Computed values

At the r2SCAN meta-GGA level, an O monovacancy near the interface of Al2O3-capped, In-terminated InP(001) (0.1 Å into the amorphous Al2O3 from interface 1, the upper cation-terminated (001) face of InP against Al2O3) (remark: one site in one model; one charge is only metastable; includes a wider rearrangement of the stack; the same calculation in HSE06 missed its lab check) shows an ε(0/-1) − E_VBM, InP of 1.45 eV and an ε(-1/-2) − E_VBM, InP of 1.76 eV. At the TASK level, an indium dangling bond with two P neighbours and one O neighbour plus an added F atom, near a HfO2/InP(001) (In-terminated) interface (1.0 Å into the InP from interface 2, the lower cation-terminated (001) face of InP against HfO2) (remark: one site in one model; one charge is only metastable; a lower structure may be missing; the passivant also bonds to other atoms; its depth differs with its charge; the same calculation in HSE06 missed its lab check) shows an ε(+1/0) − E_VBM, InP of -1.05 eV.